First-principles data

Crystal; System; Functional; Remark; Lower limit of log10 of the uptake rate on Cu(111) over that on hydroxylated Si3N4 (150 °C); Lower limit of log10 of the uptake rate on Cu(111) over that on hydroxylated Si3N4 (250 °C); Lower limit of log10 of the uptake rate on Cu(111) over that on hydroxylated Si3N4 (350 °C); Upper limit of log10 of the uptake rate on Cu(111) over that on hydroxylated Si3N4 (150 °C); Upper limit of log10 of the uptake rate on Cu(111) over that on hydroxylated Si3N4 (250 °C); Upper limit of log10 of the uptake rate on Cu(111) over that on hydroxylated Si3N4 (350 °C)
Cu(111) (bare) versus β-phase Si3N4(0001) terminated by OH at 6.0 per nm² and NH at 6.0 per nm²; "initial uptake of HfCl4 after the inhibitor pyridine (100 Pa; a layer with a one-molecule gap in each cell wherever it stays), precursor partial pressure 10 Pa"; transition-state theory on optB88-vdW//r2SCAN+rVV10 (no better than guessing on published processes); "r2SCAN+rVV10 missed its lab check on sticking probabilities; first steps on ideal surfaces, not a film's selectivity; the limits are for a further step that takes 1 s or no time; the slab has a lower form; this approach missed its lab check on selectivity; uptake on Cu(111) is rough; uptake on hydroxylated Si3N4 may be too low"; -8.1; -9.6; -4.6; 6.5; 6.2; 6.0